ordered Ge0.2Si0.8 (R3m), neutral v_Si defect (site 3 of 8), Ge-rich limit, 30-atom supercell / DFT-r2SCAN (remark: doubtful: it includes the strain energy of another functional's geometry) / formation energy 3.36 eV